DFT results

optB86b-vdW run on triclinic BeAg2SnTe3Se (P1, No. 1) (remark: doubtful: it includes the strain energy of another functional's geometry) finished: mixing energy relative to BeAg2SnSe4 and BeAg2SnTe4 in the I-4 structure = 5.723 meV per atom
GGA-PBEsol run on orthorhombic Sr2Cu (Pnnm, No. 58) finished: softest optical mode frequency at q = 0 (negative if unstable) = 38.26 cm-1